Computed values

Formula  Space group  Method  Result
CrN3Th2  Immm  r2SCAN meta-GGA  Cr–N nearest-neighbor distance 1.94 angstrom; Th–N nearest-neighbor distance 2.43 angstrom
BaF12K2Zn3  R-3m  HSE06 hybrid DFT  calculated bandgap E_g for a single spin orientation 8.15 eV
ScSnTe3Tl  P21/m  r²SCAN+rVV10  Tl-site V_zz 12.3 ×10²¹ V/m²; Tl-site field-gradient asymmetry parameter 0.58; Sc-site V_zz -1.38 ×10²¹ V/m²; Sc-site field-gradient asymmetry parameter 0.08; Sc NQCC (absolute value) 7.32 MHz; Sc NQR frequency ν_NQR (highest line) 1.57 MHz
O3RaTc  P63/mmc  HSE06 hybrid DFT  calculated band gap 3.03 eV
C19H13NO  P-1  r²SCAN+rVV10  E(VB) − E(VB−1) 0.11 eV
MnO6PtPu  C2/c  r²SCAN+U  hull distance 192 meV atom⁻¹; crystallographic density D_x 9.25 g/cc
F6MoRbSn  Imma  HSE06 hybrid DFT  calculated band gap 3.14 eV
BaO6PoSn  P312  r²SCAN shifted to the HSE06 gap  n_∞ 1.90; optical permittivity ε_opt 3.63; real refractive index (589 nm) 1.96; optical birefringence (λ → ∞) 0.052; refractive-index anisotropy at 589 nm 0.061; reciprocal dispersive power 19
AgCuLa2  Pmc21  r2SCAN meta-GGA  calculated band gap 0.00 eV
CrHfO6V  P42nm  r²SCAN+U  average electron effective mass 1.80 m_e
Be4Na10O17Si4  P-43m  r²SCAN shifted to the HSE06 gap  photon energy at which the direct absorption coefficient reaches 10 μm⁻¹ 7.40 eV; α_direct at λ = 589 nm 0.00 per μm; ideal solar cell efficiency for a 0.5 μm thick absorber with direct absorption only 0.0 %
F7Fr3Mo  P4/mbm  r²SCAN+U  mean Fr Bader volume 39.6 Å^3; mean Mo Bader volume 10.3 Å^3; mean F Bader volume 16.4 Å^3
FeO10P2Ti2  P21/c  r²SCAN+U  mean Fe spin magnetic moment including the spin polarization it induces 4 Bohr magnetons
X1-Ho2O5Si  -  r2SCAN meta-GGA  Pugh ratio (K/G) 2.40; longitudinal sound velocity 5.69 km s⁻¹; shear wave velocity 2.95 km s⁻¹; average sound velocity 3.30 km s⁻¹; Debye temperature 426 K; glass limit of κ_lat 1.2 W/m-K
Cs6HfS4  P63mc  HSE06 hybrid DFT  calculated band gap 0.00 eV
BiNd  Fm-3m  r²SCAN+rVV10  optical absorption per unit volume of a small spherical particle in water between 400 and 700 nm 12 μm²/μm³; optical absorption per unit volume of a small spherical particle in water between 700 and 1350 nm 5.4 μm²/μm³
IrRhSr2Zn6  R-3m  r2SCAN meta-GGA  elastic shear modulus 18.9 GPa; modulus of elasticity in tension 52.1 GPa; Poisson ratio 0.37; crystallographic density D_x 6.73 g/cc; bulk modulus (K) 68.8 GPa; universal elastic anisotropy index 16
Cs6CmS4  P63mc  r²SCAN+rVV10  hull distance 5 meV atom⁻¹; cohesive energy of the solid 3.36 eV per atom; crystallographic density D_x 4.34 g/cc; total magnetization 0.00 μB per formula unit; heat of formation with spin-orbit effects included -1.442 eV per atom
LiMn2(PO4)2·2H2O  P1  r²SCAN+U  mean Li Bader volume 3.2 Å^3; mean Mn Bader volume 9.2 Å^3; mean H Bader volume 1.6 Å^3; mean P Bader volume 2.8 Å^3; mean O Bader volume 15.5 Å^3
CRhV2  R3m  r2SCAN meta-GGA  optical absorption per unit volume of a small spherical particle in water between 400 and 700 nm 11 μm²/μm³; optical absorption per unit volume of a small spherical particle in water between 700 and 1350 nm 3.0 μm²/μm³
CuNi2Rh9  P4/mmm  r2SCAN meta-GGA  worst-axis ρ_0λ 8.35 ×10⁻¹⁶ Ω m²; current spin polarisation P 20 %
Sc3IrAu2  P4/mmm  r2SCAN meta-GGA  Sc 3d orbital occupancy per atom 1.8; Sc 3d-band center vs. E_F (occupied states) -2.74 eV; Ir 5d orbital occupancy per atom 8.2; Ir 5d-band center vs. E_F (occupied states) -3.15 eV; Au 5d orbital occupancy per atom 9.6; Au 5d-band center vs. E_F (occupied states) -5.24 eV
MgO6Ti2V  R3  r²SCAN+U shifted to the HSE06 gap  calculated absorption onset energy minus bandgap 0.13 eV; photon energy at which the direct absorption coefficient reaches 10 μm⁻¹ 1.72 eV; α_direct at λ = 589 nm 31 per μm; ideal solar cell efficiency for a 0.5 μm thick absorber with direct absorption only 25.4 %
CuMnRhSn  F-43m  r2SCAN meta-GGA  atomic volume 15.1 Å³ per atom